DFT results

Q: What does r2SCAN+rVV10 give for amorphous Ti₀.₆₈Zr₀.₃₂O₂ (remark: a learned potential made the glass)?
A: The optical relative permittivity ε_opt is 5.22 and the static dielectric constant (electronic + ionic) is 28.0.

Q: What does r2SCAN+rVV10 give for amorphous Ga₆Ge₂₅Sb₁₄Se₅₅ (remark: a learned potential made the glass)?
A: The optical relative permittivity ε_opt is 10.4 and the static dielectric constant (electronic + ionic) is 23.7.

Task: estimate the r2SCAN+rVV10 result for amorphous Si₀.₉₅B₀.₀₅OxNy (N/(N+O) = 0.8) (remark: a learned potential made the glass).
Answer: optical relative permittivity ε_opt 3.78 and static dielectric constant (electronic + ionic) 7.70

Task: estimate the r2SCAN+rVV10 result for amorphous In₀.₇₃Sn₀.₂₇O₁.₆₃₅ (remark: a learned potential made the glass).
Answer: optical relative permittivity ε_opt 4.45 and static dielectric constant (electronic + ionic) 16.7

Q: What does r2SCAN+rVV10 give for amorphous Ge₂₃In₁₅Te₆₂ (remark: a learned potential made the glass)?
A: The optical relative permittivity ε_opt is 14.8 and the static dielectric constant (electronic + ionic) is 28.5.

Task: estimate the r2SCAN+rVV10 result for amorphous Hf₀.₃₆Si₀.₂₆Nb₀.₂₃Y₀.₁₅O₂.₀₄ (remark: a learned potential made the glass).
Answer: optical relative permittivity ε_opt 3.83 and static dielectric constant (electronic + ionic) 16.1

Q: What does r2SCAN+rVV10 give for amorphous Hf₀.₅₉Zr₀.₄₁O₂ (remark: a learned potential made the glass)?
A: The optical relative permittivity ε_opt is 4.54 and the static dielectric constant (electronic + ionic) is 21.2.

Q: What does r2SCAN+rVV10 give for amorphous Al₀.₆₂B₀.₂Si₀.₁₁Ca₀.₀₇O₁.₅₂ (remark: a learned potential made the glass)?
A: The optical relative permittivity ε_opt is 2.64 and the static dielectric constant (electronic + ionic) is 7.43.

Q: What does r2SCAN+rVV10 give for amorphous Hf₀.₆₄Lu₀.₃₆OxNy (N/(N+O) = 0.5) (remark: a learned potential made the glass)?
A: The optical relative permittivity ε_opt is 5.74 and the static dielectric constant (electronic + ionic) is 23.8.

Q: What does r2SCAN+rVV10 give for amorphous Si₀.₅₉B₀.₂₃Ti₀.₁₈O₁.₈₈₅ (remark: a learned potential made the glass)?
A: The optical relative permittivity ε_opt is 2.41 and the static dielectric constant (electronic + ionic) is 4.48.

Q: What does r2SCAN+rVV10 give for amorphous Ge₄₈Se₃₈Te₁₄ (remark: a learned potential made the glass)?
A: The optical relative permittivity ε_opt is 13.3 and the static dielectric constant (electronic + ionic) is 26.1.

Task: estimate the r2SCAN+rVV10 result for amorphous Hf₀.₇₄La₀.₁₇Si₀.₀₉OxNy (N/(N+O) = 0.3) (remark: a learned potential made the glass).
Answer: optical relative permittivity ε_opt 5.01 and static dielectric constant (electronic + ionic) 23.1

Q: What does r2SCAN+rVV10 give for amorphous Ge₂₀Sb₁₂Se₆₈ (remark: a learned potential made the glass)?
A: The optical relative permittivity ε_opt is 7.31 and the static dielectric constant (electronic + ionic) is 12.6.

Q: What does r2SCAN+rVV10 give for amorphous Hf₀.₇₇La₀.₁₈Si₀.₀₅O₁.₉₁ (remark: a learned potential made the glass)?
A: The optical relative permittivity ε_opt is 4.26 and the static dielectric constant (electronic + ionic) is 20.4.

Q: What does r2SCAN+rVV10 give for amorphous As₁₈Se₄₁Si₂₃Te₁₈ (remark: a learned potential made the glass)?
A: The optical relative permittivity ε_opt is 6.87 and the static dielectric constant (electronic + ionic) is 9.16.

Q: What does r2SCAN+rVV10 give for amorphous Zn₀.₅₅Si₀.₃Ga₀.₁₅O₁.₃₇₅ (remark: a learned potential made the glass)?
A: The optical relative permittivity ε_opt is 3.16 and the static dielectric constant (electronic + ionic) is 9.44.

Q: What does r2SCAN+rVV10 give for amorphous As49Se51 (remark: a learned potential made the glass)?
A: The optical relative permittivity ε_opt is 9.11 and the static dielectric constant (electronic + ionic) is 14.2.

Q: What does r2SCAN+rVV10 give for an amorphous solid of 80.0% TeO2, 5.0% Li2O, 15.0% Nb2O5 by moles (remark: a learned potential made the glass)?
A: The optical relative permittivity ε_opt is 4.50 and the static dielectric constant (electronic + ionic) is 26.8.

Q: What does r2SCAN+rVV10 give for an amorphous solid of 20.0% As, 80.0% Se by atoms (remark: a learned potential made the glass)?
A: The optical relative permittivity ε_opt is 7.90 and the static dielectric constant (electronic + ionic) is 10.6.

Task: estimate the r2SCAN+rVV10 result for amorphous Al₀.₇Zr₀.₁₂Ba₀.₁₁Si₀.₀₇O₁.₅₄ (remark: a learned potential made the glass).
Answer: optical relative permittivity ε_opt 3.00 and static dielectric constant (electronic + ionic) 10.2

Q: What does r2SCAN+rVV10 give for amorphous Sb36Ge24Te26S14 (remark: a learned potential made the glass)?
A: The optical relative permittivity ε_opt is 19.3 and the static dielectric constant (electronic + ionic) is 32.6.

Task: estimate the r2SCAN+rVV10 result for amorphous Si₀.₆₈Mg₀.₂₂B₀.₁OxNy (N/(N+O) = 0.25) (remark: a learned potential made the glass).
Answer: optical relative permittivity ε_opt 2.68 and static dielectric constant (electronic + ionic) 6.28

Q: What does r2SCAN+rVV10 give for amorphous Si₀.₅₇Ge₀.₂₉Ca₀.₁₄O₁.₈₆ (remark: a learned potential made the glass)?
A: The optical relative permittivity ε_opt is 2.47 and the static dielectric constant (electronic + ionic) is 6.24.

Task: estimate the r2SCAN+rVV10 result for amorphous In₀.₅₆Sn₀.₂Mg₀.₁₉Si₀.₀₅O₁.₅₃ (remark: a learned potential made the glass).
Answer: optical relative permittivity ε_opt 4.05 and static dielectric constant (electronic + ionic) 14.5